Within HSE06 on r2SCAN geometries, an O atom (bonded to 1 In and 3 Zn; 3.15 Å from the defect) at interstitial H (charge -1; as a hydroxyl; nearest metals In at 2.5 Å, Ga at 2.5 Å, Ga at 2.6 Å, Zn at 2.6 Å and In at 3.1 Å) in low-density amorphous structure of InGaZnO₄ at 5.53 grams per cubic centimetre (remark: such values missed their lab check; a learned potential made the glass; metals trap two of the electrons, and in HSE06 such forms are almost never as stable as charge +1; includes a lasting rearrangement of the glass) is found to have a nuclear quadrupole coupling constant C_Q of ¹⁷O of 2.44 MHz.